Computed values

DFT (PBEsol) predicts that a (10-10) slab of InN (~12 Å thick, outermost In replaced by Ga) has a mean distance to the nearest neighbour of 2.036 Å, a height between the outermost atoms of 9.734 Å and a distance from a replaced site to the nearest atom of the rest of the film of 1.820 Å.

PBE+D4 gives a neutral S vacancy (site 1 of 2) in AlIn3S6 (space group R3) (30-atom cell, from the pure elements) (remark: doubtful: it includes the strain energy of another functional's geometry) a formation energy of 2.3 eV.

DFT (PBE) gives monoclinic InGaAl2O6 (space group Cm, no. 8) a mean electron effective mass of 0.28 m_e.

DFT (PBEsol) predicts that the Ge_{As} defect in rhombohedral TlBPAs (space group R3m, no. 160) (14.3% Ge doping) has a lattice constant a of 3.717 Å, a lattice constant c of 19.58 Å, a mean distance from the doped site to its 3 nearest neighbours of 2.211 Å and a change in volume per atom of -0.969 %.

DFT (PBE) predicts that the Bi_{Sn} defect in hexagonal SnSiC2 (space group P6_3mc, no. 186) (12.5% Bi doping) has a lattice constant a of 3.352 Å, a lattice constant c of 11.16 Å, a mean distance from the doped site to its 4 nearest neighbours of 2.288 Å and a change in volume per atom of 1.722 %.

DFT-LDA predicts that a nanosheet of β-PbO (3L) has a mean electron effective mass of 0.32 m_e.

DFT (PBEsol) gives orthorhombic CuSn4 (space group Ccce, no. 68) a volume of 23 Å³/atom.

revPBE gives a trigonal NiTeSe(11-20) slab (space group P3m1, no. 156) (7.4 Å thick film) a surface energy of 0.6 J/m2.